We ran r2SCAN+rVV10 on the reaction NH3(g) → N(surface) + 3/2 H2(g) on N-adsorbed Cu(110) (θ = 1.4 N/nm², initially adsorbate-free surface) (in-plane supercell area: 0.72 nm2) (remark: this method missed its lab check) and found that its mean reaction energy between zero coverage and this coverage is 1.76 eV.